{"formula": "Ti2CAs", "sg": "R3m, No. 160", "xc": "PBEsol", "density of states within about 0.2 eV of the Fermi energy [states/eV per atom]": 0.596, "mean Fermi velocity ⟨vF⟩ [10⁵ m/s]": 3.903, "Hill shear modulus [GPa]": 78.51, "E_VRH [GPa]": 205.2, "elastic constant C11 [GPa]": 238.1, "elastic constant C12 [GPa]": 146.1}